Computed values

| Compound | Symmetry | Method | Result |
|---|---|---|---|
| HfMoAl | Cmcm, No. 63 | r2SCAN | plasma frequency anisotropy ωp,mid/ωp,max along the principal axes 0.95; fraction of incident solar radiation absorbed by a flat surface 39 %; light transmittance τv of a layer of thickness 200 nm under daylight illumination 0.00 %; −Re(ε)/Im(ε) at a wavelength of 555 nm 0.16; optical reflectance for 555 nm light 57 %; reflectivity difference ΔR between polarisations at λ = 555 nm 12 points |
| La2PtAl6Ge4 | R-3m | r2SCAN | plasma frequency anisotropy ωp,mid/ωp,max along the principal axes 1; fraction of incident solar radiation absorbed by a flat surface 51 %; light transmittance τv of a layer of thickness 10 nm under daylight illumination 26 %; −Re(ε)/Im(ε) at a wavelength of 532 nm 0.00; optical reflectance for 532 nm light 45 %; reflectivity difference ΔR between polarisations at λ = 532 nm 6 points |